{"formula": "cesium rubidium calcium arsenide (CsRb4Ca2As3)", "sg": "I4/mmm", "xc": "PET-OMat-S (machine-learned potential)", "average volume per atom [Å³ per atom]": 38.1}
{"formula": "CsF6InRbSc", "sg": "F-43m", "xc": "SevenNet-0 (machine-learned potential)", "average volume per atom [Å³ per atom]": 20.7}